formula; space group; case; method; result
monoclinic Ba3SrAg4Se6; No. 8; -; DFT-PBEsol; formation energy -1.21 eV/atom
cubic LaCu4Pd; No. 216; -; PET-MAD-S 1.6 (machine-learned potential); lowest optical phonon at the zone centre (negative if imaginary) 81.94 cm⁻¹
hexagonal NiO2; No. 186; ε_biax = +1.5% in the (0001) plane; r2SCAN+D3(BJ); volume 9.9 Å³/atom
tetragonal PdCuAsS; No. 129; -; MACE-MPA-0 (machine-learned potential); volume 21.4 Å³/atom